DFT results

r2SCAN+rVV10 and r2SCAN run on rhombohedral ordered Cd0.8Zn0.2Te (R3m) finished: ⟨ħω_LO⟩ = 21 meV